* In₆As₅Sb (C2), point defect Fe_{In} (next to 4 As), 1/24 substitution: PBEsol (remark: doubtful: the moment doesn't fit the electron count, so bands are partly filled on this k-mesh) computed gap between filled and empty levels 0.000 eV
* WMo (Amm2): HSE06 (remark: doubtful: it includes the strain energy of another functional's geometry) formation energy 0.00 eV/atom
* Ti₄GaSiC₂ (P6̄m2), neutral point defect Ti_{Ga}, 32-atom simulation cell, with respect to the elemental phases: LDA (remark: doubtful: it includes the strain energy of another functional's geometry) formation energy 1.56 eV
* Mg2Au2Ag3 (C2/m), (100) surface, 8.8 Å film: MACE-MPA-0 (machine-learned potential) surface energy 0.94 J/m2
* Ni₃Cu (R3̄m), (112̄0) surface plane, 7.4 Å thick film: r2SCAN density of states within about 0.2 eV of the Fermi level 0.894 states/eV per atom, spin polarisation near the Fermi level -66.60 %, largest spin moment on one atom 0.866 μB
* RhPdZnAl (P4mm), (110) surface plane, 4.3 Å thick film: PBEsol surface energy 1.81 J/m2
* Ag2CuInSe4 (I-42m), (100) surface, 14.2 Å film: r2SCAN work function 5.61 eV
* WZnAl2 (I-4m2): r2SCAN-L density of states within about 0.4 eV of the Fermi level 0.167 states/eV per atom
* HfTi₆SiC₄ (P6̄m2), neutral point defect V_{Ti} (site 2 of 3), 48-atom supercell: r2SCAN mean outward shift of the defect site's first shell of neighbours 0.056 Å, largest shift of a host atom 0.080 Å
* USn3 (Pm-3m): PBEsol (remark: not the ground state) formation energy -0.15 eV/atom; vs experiment: formation enthalpy -96.6 kJ/mol (298 K)
* Mn₂CoSi (Pmmm), point defect Sb_{Si}, 1/8 substitution: r2SCAN (remark: doubtful) substitution energy 2.00 eV
* Ba₃FeRuZnO₉ (P3m1): SevenNet-0 (machine-learned potential) (remark: not the ground state) volume 13.8 Å³/atom
* Ba₂Cu₂SO₃ (Fmmm): HSE06 transverse speed of sound in a polycrystal 2.689 km/s, elastic Debye temperature 343.3 K
* lanthanum diselenide (Pma2), point defect Sb_{Se} (site 4 of 4), 1/16 substitution: LDA (remark: doubtful) net spin moment of the cell 0.000 μB, largest spin moment on one atom 0.000 μB
* Sn₃SiGe (Imm2): N12 (remark: doubtful: it includes the strain energy of another functional's geometry) energy of mixing from Sn3Si2 and Sn3Ge2 in the Imm2 structure 6.254 meV/atom
* CaLa2Zn (P4mm), (110) surface, 7.7 Å film: HSE06 density of states within about 0.2 eV of the Fermi level 0.810 states/eV per atom
* TaMnFeSn (F4̄3m), neutral point defect Fe_{Sn}, 32-atom supercell: PBEsol+DMFT largest lasting moment of a d shell in the paramagnet 2.339 μB, largest instantaneous moment of a d shell 2.638 μB
* Ba₂Nb₂O₇ (P2₁), point defect Sc_{Ba} (12-fold site), 1/8 substitution: r2SCAN (remark: doubtful: the result may have an error that comes from the set-up or the analysis) mean distance from the doped site to its 12 nearest neighbours 2.721 Å
* TiTaO4 (P2/c), (001) surface, 10.0 Å film: r2SCAN mean distance to the nearest neighbour 1.916 Å, distance between the film's outermost nuclei 9.192 Å, shortest distance between two atoms 1.854 Å
* Mg₂GaHg₅Te₈ (I4̄2m), large pair separation: r2SCAN (remark: doubtful) net spin moment of the cell 0.500 μB, largest spin moment on one atom 0.115 μB, interaction energy of the pair (negative for attraction) 0.544 eV
* Mg₂Cd₃ZnSe₆ (Cm), neutral point defect V_{Mg} (site 1 of 2), 36-atom supercell: PBEsol (remark: doubtful) net spin moment of the cell 0.496 μB, largest spin moment on one atom 0.069 μB
* LaRhPdP2, (100) film, about 8 Å thick (on the ordered crystal's own axes), with Y for the outermost La: WC density of states within about 0.2 eV of the Fermi level 0.602 states/eV per atom
* SnSi₂Ge₃ (Pm), point defect Ga_{Si} (site 4 of 4), 25% Ga-doped: LDA computed gap between filled and empty levels 0.000 eV
* Fr₂ZnF₅ (P4/mmm): PBEsol density of states within about 0.4 eV of the Fermi level 0.786 states/eV per atom
* MnFeS₃ (P2₁/m), (010) surface plane, 6.5 Å thick film: PBEsol (remark: doubtful) mean distance to the nearest neighbour 2.131 Å, distance between the film's outermost nuclei 5.543 Å, shortest distance between two atoms 2.088 Å
* SrCaZn₂Sn₂ (P3m1), (112̄0) surface plane, 7.0 Å thick film: PBEsol work function 3.75 eV
* Sr₂SeBr₂ (R3̄m), 2D sheet, layer count 3: r2SCAN computed band gap 3.94 eV
* GaAl₃B₄CN₇ (P1), dopants close together: PBEsol (remark: doubtful: the cells may differ in a second way, such as a distortion that only some of them made, so their differences needn't come from the stated change) computed widest gap near the Fermi level 1.878 eV, computed gap between filled and empty levels 1.878 eV
* MgHfPt₂Bi₂ (Fdd2), point defect Nb_{Hf}, 1/4 substitution: HSE06 computed gap between filled and empty levels 0.000 eV
* K2SbBr5 (C2), (001) surface, 15.7 Å film: PET-OMAD-S (machine-learned potential) surface energy 0.05 J/m2
* In₆P₂AsSb₃ (Pm), neutral point defect Sb_{In} (site 1 of 6), 24-atom simulation cell, with respect to the elemental phases: PET-OMat-S (machine-learned potential) formation energy 1.14 eV
* Zn3CuSn3SiP8 (C2): PET-MAD-S 1.6 (machine-learned potential) formation energy -0.24 eV/atom